DFT results

Formula & System & Functional & Remark & ⁹¹Zr isotropic hyperfine coupling constant [MHz] \\
\hline
monoclinic zirconium dioxide & La-vacancy pair (LaZr–VO), charge 0, spin 1/2, on the O site with 3 Zr at a mean 2.09 Å, about C1 symmetry, nucleus: Zr with 7 O at 2.04 to 2.29 Å, 3.46 Å from the atom with the most spin & r2SCAN on HSE06 geometries & hardly checked against measurements for such a metal; much of the isotropic part may be the PAW potential's error; the isotropic part is numerically unsure by about 3 MHz; the orbital term is left out, and may be large; the isotropic part lacks core polarization; in a test radical the isotropic part was over 25% off the all-electron value & -7.61 \\